First-principles data

a free-standing (100) film of 6 cation layers cut from non-polar orthorhombic (Pbcn) HfO2, indexed on a 4.9 × 5.7 × 5.2 Å cell, with 1 H2O taken up on each face per 30 Å² cell
functional: one-shot HSE06 on r2SCAN+rVV10 orbitals and geometries
remark: not checked against measurements
energy with respect to the bulk monoclinic (P21/c) phase and isolated H2O at 0 K: 346.1 meV per cation
E_rel of the parent crystal (reference: bulk monoclinic P21/c): 65.4 meV per cation

unsupported 5-cation-layer Hf0.5Zr0.5O2 (111) slab cleaved from the centrosymmetric orthorhombic Pbcn phase, indexed with a = 4.9 Å, b = 5.7 Å, c = 5.2 Å, alternating Hf/Zr layers, coverage of 2 H2O per 48 Å² surface cell on each side
functional: one-shot HSE06 on r2SCAN+rVV10 orbitals and geometries
remark: not checked against measurements
energy with respect to the bulk monoclinic (P21/c) phase and isolated H2O at 0 K: 154.1 meV per cation
E_rel of the parent crystal (reference: bulk monoclinic P21/c): 82.2 meV per cation

vacuum-separated ZrO2 (011) slab containing 8 cation layers and constructed from the monoclinic structure (space group P21/c), 3 H2O adsorbed on each surface per 38 Å² cell
functional: PBEsol on r2SCAN+rVV10 geometries
remark: not checked against measurements
energy with respect to the bulk monoclinic (P21/c) phase and isolated H2O at 0 K: -75.4 meV per cation